First-principles data

| formula | symmetry | system | method | remark | result |
|---|---|---|---|---|---|
| Al10MoW | No. 149 | Cd atom occupying an Al lattice site (CdAl) (site 2 of 5), 1 out of 30 | PBEsol | - | density of states within about 0.4 eV of the Fermi level 0.222 states/eV per atom |
| Ge2Si7C | Cm | neutral Ge-on-Si antisite (site 5 of 7), 30-atom cell | PBEsol | - | density of states within about 0.4 eV of the Fermi level 0.075 states/eV per atom |
| hcp Cu | P63/mmc | neutral Cu vacancy, 36-atom cell | r2SCAN | - | mean outward shift of the defect site's first shell of neighbours -0.026 Å; largest shift of a host atom 0.026 Å |
| MnNi4 | No. 139 | (110) slab, film thickness 3.4 Å | vdW-DF | doubtful | density of states within about 0.2 eV of the Fermi level 2.051 states/eV per atom |